According to r2SCAN+rVV10 on rescaled rev-vdW-DF2 geometries, Cu in place of one Si atom in the top plane of the Mo/Si-terminated tetragonal MoSi2(110) surface (remark: the same calculation in rev-vdW-DF2 missed its lab check on pure metals) has a substitution energy (Cu taken from solid Cu, Si returned to solid Si) of 0.58 eV.
According to rev-vdW-DF2, a single Ti-for-Rh substitution 2.3 Å under the mixed Al–Rh termination of RhAl(110) (remark: this method missed its lab check on pure metals) has a substitution energy (Ti taken from solid Ti, Rh returned to solid Rh) of 1.42 eV and a segregation energy (from the like site 4.3 Å deep, negative if this site is favored) of -0.95 eV.
At the rev-vdW-DF2 level, one Cl dopant at a first-layer Ta lattice site of the Ta(110) slab (off-site relaxation of Cl) (remark: this method missed its lab check on pure metals) shows a substitution energy (Cl taken from gaseous HCl minus ½ H2, Ta returned to solid Ta) of -1.20 eV and a segregation energy (from the like site 4.6 Å deep, negative if this site is favored) of -3.37 eV.
According to rev-vdW-DF2, substitutional Zr at a top-layer Al site of the Al-terminated RuAl(100) surface (remark: this method missed its lab check on pure metals) has a substitution energy (Zr taken from solid Zr, Al returned to solid Al) of -0.06 eV and a segregation energy (from the like site 5.8 Å deep, negative if this site is favored) of 0.06 eV.